According to r²SCAN+D3(BJ)-ATM, the (001) surface plane of cesium monoxide (Cs2O) (Pnnm, #58) (10.5 Å film) has a surface energy σ of 0.35 J/m^2.
According to DFT (r2SCAN), the (11-20) surface plane of copper chromium disulfide (CuCrS2) (R3m, #160) (3.5 Å film) (remark: doubtful: it includes the strain energy of another functional's geometry) has a surface energy σ of 0.60 J/m^2.
According to DFT (r2SCAN), the (10-10) surface of Ta2NbN3 (P-62c) (4.5 Å film) (remark: doubtful: it includes the strain energy of another functional's geometry) has a surface energy σ of 3.50 J/m^2.
According to DFT (LDA), the (11-20) surface plane of Al2NP (P3m1, #156) (3.5 Å film) has a surface energy σ of 0.58 J/m^2.
At the MACE-MPA-0 (machine-learned potential) level, the (11-20) surface plane of NaInSe2 (R-3m, #166) (7.9 Å film) shows a surface energy σ of 0.26 J/m^2.
According to DFT-PBEsol, the (110) surface plane of half-Heusler ScAuSn (11.3 Å film) has a surface energy σ of 1.47 J/m^2.
According to DFT-PBEsol, the (10-10) surface plane of wurtzite magnesium telluride (P63mc, #186) (11.9 Å film) has a surface energy σ of 0.33 J/m^2.
At the DFT-PBE level, the (11-20) surface plane of ScZnAlO4 (R3m, #160) (8.0 Å film) (remark: doubtful: it includes the strain energy of another functional's geometry) shows a surface energy σ of 1.24 J/m^2.
At the DFT-PBEsol level, the (0001) surface plane of titanium (Ti) (P6/mmm, #191) (6.5 Å film) shows a surface energy σ of 2.10 J/m^2. Measurements on Ti (P63/mmc) find a mean surface energy of 1.7 J/m².
At the SevenNet-l3i5 (machine-learned potential) level, the (110) surface plane of W3Ge2Si4 (C2/m, #12) (7.6 Å film) shows a surface energy σ of 1.93 J/m^2.
At the DFT-PBEsol level, the (11-20) surface plane of ordered Sc0.5Ga0.5N (P3m1, #156) (10.1 Å film) shows a surface energy σ of 1.43 J/m^2.
At the PET-OMat-S (machine-learned potential) level, the (010) surface plane of TaGeSi (Fdd2, #43) (10.9 Å film) shows a surface energy σ of 1.67 J/m^2.
According to DFT-PBEsol, the (100) surface plane of KLaTiO4 (P4/nmm, #129) (3.8 Å film) has a surface energy σ of 0.73 J/m^2.
According to PET-OMat-S (machine-learned potential), the (001) surface plane of Pt2Mo-type VNi2 (15.0 Å film) has a surface energy σ of 2.52 J/m^2.
According to PBE+D3, the (110) surface plane of ordered NaBr0.5Cl0.5 (P4/mmm, #123) (14.4 Å film) (remark: doubtful: it includes the strain energy of another functional's geometry) has a surface energy σ of 0.30 J/m^2.
At the optB88-vdW level, the (11-20) surface of In2Al5 (R-3m) (7.7 Å film) (remark: doubtful: it includes the strain energy of another functional's geometry) shows a surface energy σ of 0.56 J/m^2.
At the r²SCAN+D3(BJ) level, the (100) surface plane of alpha-copper metavanadate (13.3 Å film) (remark: doubtful: it includes the strain energy of another functional's geometry) shows a surface energy σ of 0.86 J/m^2.
At the DFT-PBEsol level, the (10-10) surface plane of Sc2VN3 (P-3m1, #164) (13.3 Å film) (remark: doubtful: it includes the strain energy of another functional's geometry) shows a surface energy σ of 2.54 J/m^2.
At the EAM (force field) level, the (100) surface of TiPd2Ag (Pmmn) (6.9 Å film) shows a surface energy σ of 1.32 J/m^2.
At the DFT-PBE level, the (100) surface plane of PdNiSn2 (Pmn21, #31) (3.9 Å film) (remark: doubtful: it includes the strain energy of another functional's geometry) shows a surface energy σ of 0.88 J/m^2.
At the PET-OMat-S (machine-learned potential) level, the (10-10) surface plane of NbMn (R-3m, #166) (4.3 Å film) shows a surface energy σ of 1.84 J/m^2.
According to WC, the (11-20) surface of TiRh (P-6m2) (10.0 Å film) (remark: doubtful: it includes the strain energy of another functional's geometry) has a surface energy σ of 1.89 J/m^2.
According to PET-MAD-S 1.6 (machine-learned potential), the (001) surface of TaW2 (Fmmm) (20.2 Å film) has a surface energy σ of 3.50 J/m^2.
At the MACE-MPA-0+D3(BJ) (machine-learned potential) level, the (11-20) surface plane of HfSiC2 (P3m1, #156) (5.0 Å film) shows a surface energy σ of 1.89 J/m^2.
According to PW91, the (11-20) surface of Zn2SeTe (P3m1) (8.2 Å film) has a surface energy σ of 0.25 J/m^2.
According to revPBE, the (0001) surface plane of rhodium sesquioxide (Rh2O3) (R-3c, #167) (7.0 Å film) (remark: doubtful: it includes the strain energy of another functional's geometry) has a surface energy σ of 0.95 J/m^2.
According to PBE+D3(BJ), the (11-20) surface plane of CaCdAsBr (P-6m2, #187) (4.8 Å film) has a surface energy σ of 0.21 J/m^2.
At the SevenNet-l3i5 (machine-learned potential) level, the (101) surface plane of CoNiSi4 (P4/mmm, #123) (6.2 Å film) shows a surface energy σ of 1.30 J/m^2.
According to DFT (r2SCAN), the (001) surface plane of disilicon carbide (Si2C) (Fd-3m, #227) (4.0 Å film) has a surface energy σ of 0.65 J/m^2.
According to DFT-PBE, the (010) surface plane of CrB-type ZrNi (15.0 Å film) has a surface energy σ of 1.57 J/m^2.
According to DFT (r2SCAN), the (001) surface plane of C49-titanium disilicide (7.1 Å film) (remark: doubtful: it includes the strain energy of another functional's geometry) has a surface energy σ of 1.69 J/m^2.
At the SevenNet-l3i5 (machine-learned potential) level, the (11-20) surface of MoP (P-6m2) (8.0 Å film) shows a surface energy σ of 1.72 J/m^2.